When the reaction Ru(Me-amd)2(CO)2* → Ru(Me-amd)(CO)2* + Me-amd* on Ru(10-11) (Me-amd: N,N'-dimethylacetamidinate) is calculated with optB88-vdW//rev-vdW-DF2 (remark: the same calculation in rev-vdW-DF2 missed its lab check; a lower path, on which other bonds change too, may exist), the forward activation barrier from the adsorbed reactant is 0.23 eV and the transition-state level on the energy profile, with the gas-phase reactant as zero is -4.98 eV. We ran DFT-r2SCAN on an In atom (with a share of the trapped electrons; neighbours O at 2.18, 2.18, 2.25, 2.38 and 2.52 Å; nearest metal Zn at 3.23 Å; 5.09 Å from the defect) at interstitial H (charge -1; as a hydroxyl; nearest metals Ga at 2.5 Å, In at 2.8 Å, Zn at 2.8 Å, Zn at 3.2 Å and Ga at 3.3 Å) in amorphous In-Ga-Zn oxide (In:Ga:Zn = 3:1:2) (remark: not checked against measurements; a learned potential made the glass; it may ionize in a larger cell; metals trap two of the electrons, and in HSE06 such forms are almost never as stable as charge +1; without the cell's charged background, about 0.2 eV higher per unit of positive charge; with the core hole its sign may differ) and found that its In 1s XPS binding energy shift (initial-state approximation) referenced to the mean of all In sites in the defect-free film is 0.34 eV and its ΔEB(In 1s, initial state) with respect to the same site in the defect-free cell is -0.09 eV. When one HCl molecule in hydrogenated amorphous carbon (a-C:H, 36 at.% H, C96H54 cell) (lowest-energy interstitial site of one cell, centre 2.78 Å from the nearest pristine host atom, shortest contact with the host H···C 2.22 Å) is calculated with PBE0-D3(BJ) on r2SCAN+rVV10 geometries (remark: not checked against measurements; the glass is a bond-switching model; for the intact gas, which may also react with the glass), the solution energy (relative to the free gas, negative if bound) is -0.57 eV. We ran HSE06 on r2SCAN geometries on an O atom (bonded to 1 In, 1 Ga and 1 Zn; 3.48 Å from the defect) at interstitial H (charge -1; as a hydroxyl; nearest metals Zn at 2.4 Å, In at 2.6 Å, In at 2.6 Å, In at 2.9 Å and Zn at 3.2 Å) in low-density non-crystalline InGaZnO4 (mass density 4.75 g/cm³) (remark: such values missed their lab check; a learned potential made the glass; it may ionize in a larger cell; metals trap two of the electrons, and in HSE06 such forms are almost never as stable as charge +1) and found that its ¹⁷O C_Q is 6.26 MHz. When the CH3C(CH3)NC adsorbate on the Ni/Si-terminated NiSi(111) slab with a pre-existing Si adlayer of 13.0 atoms nm⁻² (surface cell area 1.16 nm²) is calculated with rev-vdW-DF2, the d_min(C–Si), adsorbate C to surface Si is 1.83 Å, the d_min(N–Si), adsorbate N to surface Si is 1.94 Å, the longest carbon-nitrogen bond length in the adsorbate is 1.43 Å and the C–C bond distance in the adsorbate is 1.49 Å. We ran r2SCAN + transition-state theory with r2SCAN vibrations on a copper interstitial (Cu_i) in Cu3Al intermetallic (No. 59) (axes labelled so that a is shorter than b) (remark: this method missed its lab check on diffusion in compounds; the barrier is too low for transition-state theory) and found that its base-10 logarithm of the a-axis defect diffusivity in cm²/s at 300 °C is -3.2. When a Ga atom (neighbours O at 1.80, 1.82 and 1.86 Å; nearest metal Ga at 2.83 Å; 1.83 Å from the defect) at an O vacancy (charge +1; the missing O was bonded to 3 Ga; nearest metals Ga at 1.8 Å, Ga at 1.8 Å, Ga at 2.4 Å, Ga at 3.3 Å and Zn at 3.4 Å) in amorphous In-Ga-Zn-O (In:Ga:Zn = 1:2:1) is calculated with DFT-r2SCAN (remark: a learned potential made the glass; this form is never the stable one in HSE06), the local s spin magnetization inside the PAW sphere is 0.027 electrons, the on-site p spin magnetisation within the PAW radius is 0.056 electrons and the d-projected spin population within the atomic PAW sphere is 0.017 electrons. When D022 Pd3Ta (No. 139) is calculated with DFT-r2SCAN (remark: not checked against measurements), the λe-ph is 0.182, the transport electron-phonon coupling constant λtr along a is 0.187, the transport electron-phonon coupling strength λtr for current along c is 0.183 and the logarithmic average phonon frequency ω_log is 15.3 meV. When an O atom (bonded to 2 Al at 1.78 to 1.81 Å and 1 Zn at 2.20 Å; 4.1 Å from the defect's centre; 0.6 Å into the amorphous Al2O3 from the interface) at an O vacancy with 2 N in place of 2 O beside it (charge +3; spin moment 1 μB; 1.3 Å into the amorphous Al2O3 from the interface) in a stack of amorphous Al2O3 film on amorphous InGaZn4O7 is calculated with PBEsol ΔSCF on HSE06 geometries (remark: atoms' shifts narrowly missed their lab check; one small model of the interface; the mean of any spin-split line; includes a wider rearrangement of the stack; atoms move off their sites), the XPS binding-energy shift of O 1s from the same atom's defect-free value is 1.35 eV. When a C atom (in C12H31N4W; bonded to 3 H and N; C-N 1.47 Å; one of 2 alike) of reacted W(NtBu)2(NMe2)2 (turned into C12H31N4W (with H from the slab, on O)) on α-quartz SiO2(0001) with 9.7 geminal silanols per nm² (coverage 0.70 per nm²) is calculated with HSE06 ΔSCF on r2SCAN+rVV10 geometries (remark: not checked against measurements; other products may be lower), the core-level C 1s binding-energy shift (relative to C bonded to 3 H and N in gaseous W(NtBu)2(NMe2)2) is 0.32 eV. When rock salt AlN with Zn on 6.25% of the cation sites and compensating vacancies on 2.08% of the N sites (stress-free, one quasi-random Al45Zn3N47 cell) is calculated with DFT-r2SCAN (remark: not checked against measurements), the cell length a is 4.059 Å. When the iron-hydrogen pair (Fe_Ga–H_i) in wurtzite GaN (defect charge 0, Cs point symmetry) is calculated with RPBE at r2SCAN's lattice, the H-N bond distance at the defect site is 1.035 Å. We ran HSE06//r2SCAN+rVV10 on the reaction NH2(surface) + HCl(g) → Cl(surface) + NH3(g) on β-Si3N4(0001) with surface densities of 6.0 nm⁻² NH2 and 6.0 nm⁻² NH, following replacement of 4.0 nm⁻² NH2 with Cl (1.50 nm² surface cell) (remark: not checked against measurements) and found that its mean energy change of the reaction on going from zero to this coverage is -0.40 eV and its mean ΔE_rxn from 2.0 nm⁻² up to this coverage is -0.34 eV. We ran DD-r2SCAN on a gallium dopant on an aluminum site (GaAl) in wurtzite AlN (No. 186) (ground-state structure at each charge state q) (remark: not checked against measurements) and found that its relaxation volume in charge state 0 is 1.9 Å^3, its dE_f/dε for biaxial strain in the (001) plane, tension positive, q = 0 is -28 meV/% and its strain derivative of the defect formation energy under uniaxial tension along [100], charge state 0 is -10 meV/%. We ran r2SCAN+rVV10 on a freestanding HfO2 membrane with (010) faces and 8 cation layers, derived from the monoclinic P21/c polymorph (clean slab) (remark: not checked against measurements; the k-mesh can miss a band edge) and found that its ionisation energy (mean of both faces) is 8.29 eV, its mean electron affinity of the two faces is 3.98 eV and its calculated band gap Eg (counting any surface states) is 4.32 eV. We ran DFT-r2SCAN on arsenic in an interstitial position (As_i) in α-quartz GeO2 (No. 152) and found that its arsenic Bader net charge at a total defect charge of +5 is 2.82 e, its arsenic Bader net charge at a total defect charge of +3 is 1.87 e, its arsenic Bader net charge at a total defect charge of +1 is 1.83 e and its arsenic Bader net charge at a total defect charge of -1 is 0.57 e. When antiperovskite TlY3C (structure optimized with r2SCAN) is calculated with DFT-HSE06 (remark: its Fermi surface is small, so slight doping could change this greatly), the average Fermi velocity is 3.36 ×10⁵ m/s. We ran r2SCAN ΔSCF on r2SCAN+rVV10 geometries on a C atom (bonded to 3 H and Al) of intact adsorbed AlMe on hydroxylated (0001) surface of α-Al2O3 with a bridging OH density of 15.3 nm⁻² (surface coverage 0.73 nm⁻²) (remark: its lab check passed, but had no case like this; at best metastable, as a reacted form is lower; a bond of the surface opens) and found that its C 1s XPS binding energy referred to the vacuum level of the surface before adsorption and calibrated to a single measured peak is 286.70 eV. When the reaction Hf(NMe2)4 → Hf(NMe2)3* + NMe2* (Hf(NMe2)4 = tetrakis(dimethylamido)hafnium) at a full inhibitor layer of 2,2,6,6-tetramethyl-3,5-heptanedione (enol) (bound by Hthd → C11H19O2* + ½ H2; 1.3 per nm²) on bare W(110) slab (1.48 nm² supercell) is calculated with optB88-vdW//r2SCAN+rVV10 (remark: not checked against measurements), the apparent barrier (transition state vs. separated reactants) is 0.71 eV, the energy barrier with respect to the adsorbed state is 1.80 eV, the ETS(inhibited) − ETS(uninhibited), each at its best site is 3.67 eV and the adsorbed-product state energy with respect to the isolated reactants is 0.10 eV. We ran DFT-r2SCAN on the CsCl-type NiAl(110) / 12.1 N atoms per nm² / CsCl-type NiAl(110) junction (listed from the bottom up, close-packed rows parallel) (remark: an idealized interface; a lower structure may exist) and found that its q_Bader(N), interlayer average is -2.44 e, its shortest N–Al interatomic distance is 1.84 Å and its shortest N–Ni interatomic distance is 1.96 Å. When the conversion of adsorbed CH3CH and adsorbed oxygen into adsorbed CH3C and adsorbed OH on Ir(211) is calculated with rev-vdW-DF2 (remark: this method missed its lab check), the reaction barrier referenced to the separately adsorbed reactants is 1.72 eV. When an O atom (bonded to 2 In and 2 Zn; 2.59 Å from the defect) at interstitial H (charge -1; as H on metal; nearest metals Zn at 1.6 Å, Zn at 2.0 Å, Ga at 2.5 Å, In at 3.2 Å and In at 3.2 Å) in amorphous In-Ga-Zn oxide (In:Ga:Zn = 4:2:3) is calculated with DFT-r2SCAN (remark: such values missed their lab check; a learned potential made the glass; usually not the lowest form at this charge; the sign means little, as η is near 1), the ¹⁷O C_Q is -1.77 MHz and the asymmetry parameter of the nuclear quadrupole interaction is 0.91. When the reaction [C2H5O]* + Mo(NtBu)2(NMe2)2 → NMe2* + [C2H5O]Mo(NtBu)2(NMe2) (Mo(NtBu)2(NMe2)2 = bis(tert-butylimido)bis(dimethylamido)molybdenum) at a full inhibitor layer of ethanol (bound by EtOH → C2H5O* + ½ H2; 5.9 per nm²) on bare Mo(110) slab (supercell area 1.54 nm², p_gas = 10 Pa) is calculated with transition-state theory on r2SCAN+rVV10 (remark: not checked against measurements; from a constrained structure, not a true saddle; with estimated vibrations), the activation energy for reaction out of the adsorbed state from the Arrhenius equation at 250 °C is 1.56 eV, the log10(A / s⁻¹) for the reaction from the adsorbed state at 250 °C is 9.5, the log10 of the forward rate constant from the adsorbed state (s⁻¹) at 250 °C is -5.5, the log10 kr (reverse reaction, kr in s⁻¹) at 250 °C is 6.6 and the log10 of the probability of reaction per gas-surface collision at 250 °C is -19.0. When the intermediate in the aqueous cleavage of the Si-O bond of Si(OH)2-O in the ring Si(OH)2O(Si(OH)2O)2 (a cluster model of strained SiO2) by OH⁻ (3 further explicit waters, etchant at 1 mol/L, associative path; at this point: adduct) is calculated with B3LYP-D4/C-PCM, the distance between the central Si and the leaving O is 1.779 Å.